When tricarbonyl(2,3-dimethylbutadiene)ruthenium adsorbed on bare Mo(110) (1.12 nm² cell) is calculated with r2SCAN+rVV10, the shortest distance from the molecule's C to the surface's Mo is 2.17 angstrom, the shortest distance from the molecule's O to the surface's Mo is 2.15 angstrom, the Δd_max(C–O)/d_0 upon adsorption is 17 % and the Bader net charge of the adsorbate is -3.00 e.